[r2SCAN ΔSCF on r2SCAN+rVV10 geometries] NH₂/NH-terminated β-Si₃N₄(0001) with 6.0 NH₂ nm⁻² and 6.0 NH nm⁻², N atom (in C4H12NSi; bonded to H, C and Si; accepting an H bond from N) of the adsorbed product of the step N-H* + SiH2(NHtBu)2 → N-SiH2(NHtBu)* + tBuNH2, 0.67 nm⁻² coverage (remark: its lab check passed, but had no case like this; the product may have lower forms): core-level N 1s binding energy (from the vacuum level of the adsorbate-free surface, calibrated to one measured line) = 402.43 eV, core-level N 1s binding-energy shift (relative to the substrate's own line) = 2.01 eV, initial-state part of the N 1s shift (relative to the substrate's own line) = 1.24 eV, final-state (screening) part of the N 1s shift (relative to the substrate's own line) = 0.77 eV